First-principles data

formula  method  remark  adatom migration barrier for hopping in the most favourable direction [eV]
Ta adatom on Ru(0001)  r2SCAN+rVV10  this method missed its lab check on barriers  0.550
Zn adatom on Mo(110)  r2SCAN+rVV10  this method missed its lab check on barriers  0.267
a single Ru adatom on W(110) with Ru in a quarter of its top layer  PBEsol  not checked against measurements; the added element's arrangement is assumed  0.981
isolated Mo_ad on Cu(111) with a 1/4 ML S adlayer  PBEsol  not checked against measurements; the added element's arrangement is assumed  1.645
a single W adatom on Re(0001)  RPBE  the same calculation in r2SCAN+rVV10 missed its lab check on barriers  0.366
N adatom on Ta(110)  r2SCAN+rVV10  this method missed its lab check on barriers  1.552
one W adatom on the Ir(111) surface biaxially compressed by 3%  PBEsol  not checked against measurements  0.582
H adatom on Rh(111)  r2SCAN+rVV10  this method missed its lab check on barriers; the slab's magnetism may be an artefact  0.114